At the OFR2 level, AlGa4N5 [I4/m] shows a harmonic average of the effective mass of holes over crystal directions of 0.570 m_e.
According to DFT-PBEsol, RuSn₄P₄ [No. 1] has a harmonic average of the effective mass of holes over crystal directions of 0.722 m_e, a G_VRH of 52.14 GPa, a VRH-averaged elastic modulus E of 131.3 GPa, a highest Gamma-point phonon wavenumber of the calculated cell of 367.2 cm-1, an isotropic Poisson ratio (VRH) of 0.259 and a polycrystalline longitudinal sound velocity of 5.190 km s⁻¹.
At the DFT-PBEsol level, VCu₃S₃Se [No. 160] shows a harmonic average of the effective mass of holes over crystal directions of 0.630 m_e, a G_VRH of 27.50 GPa, a VRH-averaged elastic modulus E of 69.17 GPa, a single-crystal elastic constant C11 of 81.15 GPa and a single-crystal elastic constant C12 of 27.03 GPa.
At the DFT-PBEsol level, PdMg₂O₄ [No. 65] shows a harmonic average of the effective mass of holes over crystal directions of 1.885 m_e, a G_VRH of 72.25 GPa, a VRH-averaged elastic modulus E of 179.5 GPa, an isotropic Poisson ratio (VRH) of 0.242 and a polycrystalline longitudinal sound velocity of 6.673 km s⁻¹.